Computed values

## a shorted capacitor of wurtzite Ga0.67Sc0.33N (0001) between N-ended NbN(111) electrodes, 8 cation planes thick, ordered alloy with zigzag chains of the rarer cation, rock-salt NbN strained to fit the film, abrupt single-domain model, planes counted from the interface that the polarization points away from
r2SCAN+rVV10 results
remark: not checked against measurements; the electrode is strained by up to 6.2%; an electrode reconstructed
mean Bader charge per cation in cation plane 1: 1.72 e
mean Bader charge per cation in cation plane 2: 1.71 e
mean Bader charge per cation in cation plane 3: 1.70 e
mean Bader charge per cation in cation plane 4: 1.70 e
mean Bader charge per cation in cation plane 5: 1.70 e
mean Bader charge per cation in cation plane 6: 1.70 e

## gas-phase dissociative ionization e⁻ + BMe3(NMe3) → BMe3 + NMe3⁺ + 2 e⁻
r2SCAN-D4//ωB97X-D3(BJ) results
remark: not checked against measurements
Eth (thermochemical, 0 K): 8.06 eV

## amorphous Si3N4, reaction Si-N + NH3 → Si-NH2 + H-N of one molecule with one Si-N bond, at one 1.74 Å bond picked as typical, with the attacked Si bonded to 4 N, and the leaving N to 3 Si at angles of 118° and 124° to the bond
transition-state theory on r2SCAN+rVV10 results
remark: not checked against measurements; a learned potential made the glass; other bonds change too; may be several orders of magnitude too high; the highest of 2 saddles; includes the molecule's move from another atom, where it may react more easily; the attacked bond doesn't fully break; a higher saddle may lie on the way; no tunnelling or back reaction
log₁₀ of the elementary-step rate constant in s⁻¹ once the molecule has reached the bond, at 25 °C: -9.8

## reaction H2O* + O* → 2 OH* on Ru/Si-terminated CsCl-type RuSi(110)
r2SCAN+rVV10//rev-vdW-DF2 results
remark: the same calculation in rev-vdW-DF2 missed its lab check
activation energy relative to the separately adsorbed reactants: 0.40 eV

## (111)-oriented bixbyite Y2O3 with a clean surface, A = 1.94 nm² per surface cell
r2SCAN+rVV10 results
vacuum-referenced valence-band maximum (VBM) of the slab: -5.70 eV
conduction band minimum of the slab relative to vacuum: -2.19 eV

## Ti(N(CH3)2)Cl2* dissociation to TiCl2* and N(CH3)2* on Al-terminated Al3Ti(110)
harmonic transition-state theory on RPBE//rev-vdW-DF2 results
decadic logarithm of the forward rate coefficient in s⁻¹ at 200 °C: 4.0
decadic logarithm of the forward rate coefficient in s⁻¹ at 300 °C: 5.5
decadic logarithm of the forward rate coefficient in s⁻¹ at 400 °C: 6.6
lg(k_rev/s⁻¹) at 300 °C, site-normalised, unit coverages: 6.2

## gas-phase dissociative ionization e⁻ + WO2(OEt)2 → WO(OEt)2⁺ + O + 2 e⁻
PBE0-D3(BJ)//ωB97X-D3(BJ) results
remark: not checked against measurements
Eth (thermochemical, 0 K): 13.87 eV

## SiO2, struck O lattice atom, α-quartz type, PKA coordinated by 2 Si, 180-atom supercell, 0 K, recoil direction [0.45 0.55 -1 -0.62], 48° from the direction to a bonded neighbor, impact parameter 0.6 Å with the O atom 4.5 Å ahead, PKA energy 22.6 eV, single trajectory
r2SCAN molecular dynamics results
PKA displacement at t = 2.73 fs: 0.44 Å
PKA displacement at t = 4.1 fs: 0.65 Å
PKA displacement at t = 5.53 fs: 0.85 Å
PKA displacement at t = 8.62 fs: 1.25 Å
PKA displacement at t = 12.84 fs: 1.73 Å
PKA displacement at t = 18.86 fs: 2.27 Å